Computed values

Calculations on SeOH2 (Pca2_1) (at 3 GPa) with RS-DDH yield a theoretical band gap E_g of 3.58 eV.
Calculations on SrCa4Ag5 (P4/mmm) (-0.5% biaxial strain in the (001) plane) with HISS yield a theoretical band gap E_g of 0.00 eV.
Calculations on Cu2CdSiS2Te2 (C2) with WC yield a theoretical band gap E_g of 0.55 eV.
Calculations on Ta2VO6 (P42/mnm) with PBEsol+DMFT (remark: not the ground state) yield a theoretical band gap E_g of 2.21 eV.
Calculations on fluorite-type PtSn2 (under biaxial strain of +0.75% in the (111) plane) with MS1 yield a theoretical band gap E_g of 0.00 eV.
With DFT (LDA), we obtain for ZnAlInS2Te2 (C2) a theoretical band gap E_g of 0.83 eV.
Calculations on xenon (Im-3m) (at 0.5 GPa) with LMBJ yield a theoretical band gap E_g of 8.82 eV. In the lab, Xe (solid) at ambient pressure shows a band gap of 9.28 eV (Wannier exciton series limit, exciton absorption spectra).
With PBEsol0, we obtain for ordered In0.5Ga0.5As (P3m1) a theoretical band gap E_g of 1.09 eV. When In0.5Ga0.5As (alloy, F-43m) is measured, the band gap is 0.72 eV (polycrystal, 300 K, direct, n = 5e16 to 2.5e18 cm-3, photoconductivity).
Calculations on SrBiO3 (P21/c) (+0.75% shear strain between [100] and [010]) with B3LYP yield a theoretical band gap E_g of 1.85 eV.
With DFT (PBEsol), we obtain for Sr4CrFeO6 (C2/m) a theoretical band gap E_g of 0.00 eV.
With GW (G₀W₀@HSE06), we obtain for ordered Mg0.25Hg0.75Se (Pc) a theoretical band gap E_g of 0.53 eV.
Calculations on In3Ga4P3Sb4 (R3m) (+0.75% uniaxial strain along [0001]) with hybrid DFT (HSE06) yield a theoretical band gap E_g of 0.00 eV.
Calculations on Y4S3O4 (Amm2) (at 4.5 GPa) with SCAN yield a theoretical band gap E_g of 2.60 eV.
With DFT (r2SCAN), we obtain for RbCaVI2Cl4 (C2) (AFM, alternating (001) planes) a theoretical band gap E_g of 0.91 eV.
Calculations on RaAgSH (P4/nmm) with DFT (r2SCAN) yield a theoretical band gap E_g of 1.82 eV.
With DFT (r2SCAN), we obtain for Ga2BPAs2 (Imm2) a theoretical band gap E_g of 0.60 eV.